DFT results

| Crystal | Symmetry | Case | Theory | Remark | Result |
|---|---|---|---|---|---|
| W2MoGeSi5 | Cm | - | optB88-vdW | - | volume 14 Å³ per atom |
| L10 PtNi | P4/mmm, no. 123 | - | PBE | - | density of states within about 0.4 eV of the Fermi level 1.706 states/eV per atom |
| LiPO₂ | P3m1, no. 156 | - | PBE+D3(BJ) | - | lowest optical phonon at the zone centre (negative if imaginary) -309.6 cm⁻¹ |
| Hf₂Co₃Pt₃B₂ | P4mm, no. 99 | - | MACE-MPA-0 (machine-learned potential) | - | volume 13 Å³ per atom |
| Sr2NbTiO6 | P4/mmm | - | PBE | - | volume 13 Å³ per atom |
| AuSe₂NbO₇ | Cmcm, no. 63 | same cell size and shape as AgSe₂NbO₇ | r2SCAN+D3(BJ) | - | mean distance to the nearest neighbour 1.818 Å; mean distance from the Au site to its 4 nearest neighbours 2.401 Å |
| Pd₄Cu₅Sn₃ | P3m1, no. 156 | - | r²SCAN | doubtful: it includes the strain energy of another functional's geometry | energy of formation -0.2 eV per atom |
| WMoS₂Se₂ | - | 2D form | r²SCAN | - | electron affinity 3.8 eV |
| ZnCrFeO4 | Imma | - | PBE+U | - | largest spin moment on one atom 4.290 μB |
| Ba2BiTaO6 | R-3 | +2.4% biaxial strain in the (10-10) plane, other dimensions held | PBE | doubtful: the cells may differ in a second way, such as a distortion that only some of them made, so their differences needn't come from the stated change | energy relative to the unstrained cell 14.08 meV/atom; mean in-plane stress, positive in tension 5.653 GPa |
| Fe₂Co₃Pt | Cmmm, no. 65 | uniaxial strain ∥ [001]: -3% | EAM (force field) | - | energy relative to the unstrained cell 3.304 meV/atom; uniaxial stress, positive in tension -3.100 GPa |
| Al₄SbAs₃ | P4̄3m, no. 215 | uniaxial strain ∥ [001]: +1.5% | CHGNet 0.3.0+D3(BJ) (machine-learned potential) | - | volume 24 Å³ per atom |
| A15 V₃Pb | Pm3̄n, no. 223 | uniaxial strain ∥ [111]: +1.6% | LDA (VWN) | - | density of states within about 0.2 eV of the Fermi level 1.390 states/eV per atom |
| CoNi3Si8 | Pmmm | +2% biaxial strain in the (001) plane | GFN1-xTB (tight binding) | - | volume 15 Å³ per atom |
| Sc2BGe2 | I4/mmm | - | WC | - | volume 18 Å³ per atom |
| In2Al3N5 | R-3m | - | PBEsol | - | calculated smallest direct gap 1.921 eV |
| InAlAsSb | R3m, no. 160 | - | PBEsol | - | volume 29 Å³ per atom |
| MgCdTe₂ | P3m1, no. 156 | biaxial ε_∥ = -0.75%, (0001) plane | PBEsol | without LO-TO splitting | top optical phonon 249 cm⁻¹ |
| Nb₂Se₃Te | P3m1, no. 156 | external pressure of 4 GPa | LAK | - | density of states within about 0.2 eV of the Fermi level 0.895 states/eV per atom |
| MgCdSi | I4̄m2, no. 119 | - | SevenNet-0 (machine-learned potential) | - | energy of formation 0.3 eV per atom |
| CaF2-type PtGa₂ | - | - | PBEsol | - | density of states within about 0.2 eV of the Fermi level 0.382 states/eV per atom; mean Fermi velocity 10.58 10⁵ m/s |
| MgCdZn2O4 | R3m | +1.5% biaxial strain in the (11-20) plane | MACE-MPA-0+D3(BJ) (machine-learned potential) | - | volume 13 Å³ per atom |
| AlB₃Sb₄ | P6̄m2, no. 187 | - | PET-OMat-S (machine-learned potential) | doubtful: it includes the strain energy of another functional's geometry | energy of formation 1.0 eV per atom |
| Li₂CdSiS₄ | I4̄, no. 82 | uniaxial strain ∥ [001]: -2% | PBE | without LO-TO splitting | top optical phonon 492 cm⁻¹ |
| Nb₃Ir₃SnGeSi₂ | Pm, no. 6 | - | PBEsol | - | density of states within about 0.2 eV of the Fermi level 0.628 states/eV per atom |
| K₂CrO₄ | Cmcm, no. 63 | - | LDA+U | doubtful | mean electron mass 5.37 electron masses |
| CSi3 | P-3m1 | - | r²SCAN | - | calculated band gap 0.0 eV |
| In3AlSbN3 | Pmm2 | - | PBE | - | volume 19 Å³ per atom |
| Ba₂ZrTiO₆ | Amm2, no. 38 | biaxial ε_∥ = +1.5%, (001) plane | PBE | - | mean electron mass 0.76 electron masses |
| VO₂ | Pnma, no. 62 | - | PBE+D2 | doubtful: it includes the strain energy of another functional's geometry | energy relative to the I4/m structure -9.76 meV/atom |
| Pd₂AlSi₂ | P3̄m1, no. 164 | - | PBE | - | density of states within about 0.2 eV of the Fermi level 0.392 states/eV per atom |
| VHfZrNbO8 | I-4 | at 1.5 GPa | HSEsol | - | largest spin moment on one atom 1.848 μB |